| Crystal | Case | Method | Remark | Tilt of the tails from the surface normal [degrees] |
|---|---|---|---|---|
| pristine (111) facet of Al | ordered monolayer of the phosphonic acid C11H25O4P (R-PO(OH)2 → RPO3H* + ½ H2, R = 11-hydroxyundecyl), surface density 3.63 molecules per nm², 1 in each cell | rev-vdW-DF2 | this kind of calculation missed its lab check; such tilts were far too large | 51 |
| bare WC(0001), ending in W | ordered monolayer of the phosphonic acid C10H6F17O3P (R-PO(OH)2 → RPO3H* + ½ H2, R = 1H,1H,2H,2H-perfluorodecyl), 2.28 molecules per nm², 1 per cell | rev-vdW-DF2 | this kind of calculation missed its lab check; such tilts were far too large | 58 |
| pristine (0001) facet of Co | ordered monolayer of the phosphonic acid C18H39O3P (R-PO(OH)2 → RPO3H* + ½ H2, R = octadecyl), surface density 3.81 molecules per nm², 1 in each cell | rev-vdW-DF2 | this kind of calculation missed its lab check; such tilts were far too large | 52 |
| clean TiC(100) surface | ordered monolayer of the amine C8H19N (R-NH2 → RNH2*, R = octyl), surface density 5.36 molecules per nm², 1 in each cell | rev-vdW-DF2 | this kind of calculation missed its lab check; such tilts were far too large | 23 |